Computed values

Within r2SCAN+rVV10 shifted to the HSE06 gap, C16H18FN (space group C2) is found to have a refractive index at long wavelengths of 1.78, an electronic permittivity of 3.17, a refractive index at 589 nm of 1.86, a birefringence at long wavelengths of 0.232, a birefringence at 589 nm of 0.321 and a Abbe number of 11. Within r2SCAN+rVV10, RbKNiH6 (space group P3m1) is found to have an electrons per atom (filled shells, Rb 4p) of 6.0, a band centre from the valence band top (filled shells, Rb 4p) of -9.43 eV, an electrons per atom (filled shells, K 3p) of 6.0, a band centre from the valence band top (filled shells, K 3p) of -12.28 eV, an electrons per atom (filled shells, Ni 3d) of 8.7 and a band centre from the valence band top (filled shells, Ni 3d) of -0.92 eV. Within r2SCAN+rVV10, ZnAl2Te3Se (space group P1) is found to have a nearest neighbours (Al–Se) of 2.42 Å, a nearest neighbours (Zn–Se) of 2.49 Å and a nearest neighbours (Al–Te) of 2.62 Å. GaHf4S8 (space group F-43m) was studied in DFT-r2SCAN, where its unscreened plasma energy of free electrons equals 2.90 eV, its lowest plasmon equals 1.61 eV, its width of clear window above plasmon equals 0.00 eV, its sunlight absorbed by an opaque piece equals 63 %, its daylight through a 10 nm film equals 85 % and its mean interband ε2 from 800 to 2500 nm equals 11. Within DFT-r2SCAN, Ti6FeSb2 (space group P-62m) is found to have a volume of 17.4 Å³/atom. Within DFT-r2SCAN, Ca6In5Ga (space group Cmmm) is found to have a width of hyperbolic range of 0.00 eV and a mean interband ε2 from 800 to 2500 nm of 13. Within r2SCAN+U+rVV10, FeBr2·4H2O (space group P21/c) is found to have an electron effective mass of 27.00 m_e. cubic GeTe (space group Fm-3m) was studied in r2SCAN+rVV10, where its electrons per atom (filled shells, Ge 4s) equals 1.9, its band centre from the valence band top (filled shells, Ge 4s) equals -7.71 eV, its electrons per atom (filled shells, Ge 4p) equals 2.2, its electrons per atom (filled shells, Te 5s) equals 1.8, its band centre from the valence band top (filled shells, Te 5s) equals -11.62 eV and its electrons per atom (filled shells, Te 5p) equals 4.1. cristobalite-like BPO4 was studied in DFT-r2SCAN, where its elastic constant (C16) equals 0.1 GPa. Cs3K2CuSb2 (space group R-3m) was studied in r2SCAN+rVV10, where its electrons per atom (filled shells, Cs 5p) equals 6.0, its band centre from the valence band top (filled shells, Cs 5p) equals -9.93 eV, its electrons per atom (filled shells, K 3p) equals 6.0, its band centre from the valence band top (filled shells, K 3p) equals -14.94 eV, its electrons per atom (filled shells, Cu 3d) equals 9.9 and its band centre from the valence band top (filled shells, Cu 3d) equals -1.85 eV. Within DFT-r2SCAN, Ta2CrMn (space group Fm-3m) is found to have a magnetic moment of 0.18 μB/atom. Within DFT-r2SCAN, IrPdAl2 (space group Fm-3m) is found to have a computed band gap of 0.00 eV. Mg3AgGa2 (space group P4/mmm) was studied in DFT-r2SCAN, where its mean Bader basin volume (Mg) equals 6.5 Å³, its mean Bader basin volume (Ag) equals 30.3 Å³ and its mean Bader basin volume (Ga) equals 30.5 Å³. Cs3Tl2PuO6 (space group C2/m) was studied in r2SCAN+U, where its field gradient Vzz (Tl) equals -20.2 ×10²¹ V/m² and its field gradient's asymmetry (Tl) equals 0.95. Within r2SCAN+U, post-perovskite NaCoF3 is found to have a gap slope with pressure of -11.8 meV/GPa, a computed gap slope with log volume of 0.83 eV, a computed least direct gap slope with log volume of 0.77 eV, a log moment slope with log volume of 0.01 and a hydrostatic bulk modulus of 70.2 GPa. SrAgF4 (space group I4_1/a) was studied in DFT-r2SCAN, where its electrons per atom (filled shells, Ag 4d) equals 9.3, its band centre from the valence band top (filled shells, Ag 4d) equals -2.34 eV, its electrons per atom (filled shells, F 2p) equals 5.7 and its band centre from the valence band top (filled shells, F 2p) equals -2.58 eV. Y6Co2Cu (space group Immm) was studied in DFT-r2SCAN, where its largest spin moment within a sphere equals 1.09 μB. MgPtGa (space group P6_3/mmc) was studied in DFT-r2SCAN, where its permittivity at 633 nm (ε1) equals -15 and its permittivity at 633 nm (ε2) equals 10. YCuSnTe3 (space group Pnma) was studied in r2SCAN + SOC, where its valence spin splitting equals 0.00 meV, its valence spin splitting coefficient α equals 0.00 eV Å, its conduction spin splitting equals 0.00 meV and its conduction spin splitting coefficient α equals 0.00 eV Å. Within DFT-r2SCAN, Sc4HfZr3 (space group Pmn2_1) is found to have a mean Bader basin volume (Sc) of 15.8 Å³, a mean Bader basin volume (Hf) of 35.5 Å³ and a mean Bader basin volume (Zr) of 30.6 Å³. Within r2SCAN+rVV10 shifted to the HSE06 gap, C6H12Li2O12S2 (space group P-1) is found to have a refractive index at long wavelengths of 1.69, an electronic permittivity of 2.85, a refractive index at 589 nm of 1.72, a birefringence at long wavelengths of 0.230, a birefringence at 589 nm of 0.261 and a Abbe number of 27. green phase BaEr2CuO5 was studied in r2SCAN+U, where its field gradient Vzz (Ba) equals 11.4 ×10²¹ V/m², its field gradient's asymmetry (Ba) equals 0.10, its quadrupole coupling size (Ba) equals 65.2 MHz, its highest NQR line (Ba) equals 32.7 MHz, its field gradient Vzz (Cu) equals -13.5 ×10²¹ V/m² and its field gradient's asymmetry (Cu) equals 0.02. Within r2SCAN+U, Ba2CoTaO6 (space group Immm) is found to have a field gradient Vzz (Ba) of -1.27 ×10²¹ V/m², a field gradient's asymmetry (Ba) of 0.08, a quadrupole coupling size (Ba) of 7.27 MHz, a highest NQR line (Ba) of 3.64 MHz, a field gradient Vzz (Co) of 19.6 ×10²¹ V/m² and a field gradient's asymmetry (Co) of 0.24. Ca2NiIr3Si4 (space group P-4m2) was studied in DFT-r2SCAN, where its mean Bader charge (Ca) equals 1.42 e, its mean Bader charge (Ni) equals -0.27 e, its mean Bader charge (Ir) equals -2.17 e and its mean Bader charge (Si) equals 0.98 e.